Simulation summary

ZnO (zinc monoxide), Pt atom occupying a Zn lattice site, charge -1, spin 1/2, about Cs symmetry, nucleus: Pt with 3 O at 2.04 to 2.29 Å and 2 Zn at 2.67 to 2.68 Å, part of the defect and with the most spin / DD-PBE0 on HSE06 geometries (remark: transition-metal guests' couplings missed their lab check; much of the isotropic part may be the PAW potential's error; the orbital term is left out, and may be large) / isotropic hfcc for ¹⁹⁵Pt 4034 MHz
diamond cubic Si (Fd-3m), Au on Si's site next to interstitial vanadium (V, which isn't a vacancy), charge +2, spin 1, about C2v symmetry, nucleus: Au with 4 Si at 2.42 to 2.48 Å and 1 V at 2.75 Å, part of the defect, 2.75 Å from the atom with the most spin / PBEsol on HSE06 geometries (remark: transition-metal guests' couplings missed their lab check) / isotropic HFCC of gold-197 -2.60 MHz / axial hyperfine constant b of the ¹⁹⁷Au nucleus (where A∥ = a + 2b) -1.20 MHz
rhombohedral dibismuth triselenide (R-3m, rhombohedral), interstitial Pd / HSE06 (remark: a lower state may be missing; this method missed its lab check on levels) / zero-phonon line for hole capture in charge state 0 0.49 eV / structural relaxation energy after a defect of charge 0 captures a hole 0.61 eV
rhombohedral lanthanum aluminium oxide (R-3c, rhombohedral), interstitial Ar / r²SCAN with HSE06 band edges (remark: the carriers may be the host's own; r2SCAN misplaces the host's 4f levels; a lower state may be missing; the host's gap may be too narrow; the carriers probably lie mostly on the host's atoms) / (2+/0) charge transition level above the VBM 2.34 eV / (2+/0) charge transition level below the CBM 2.98 eV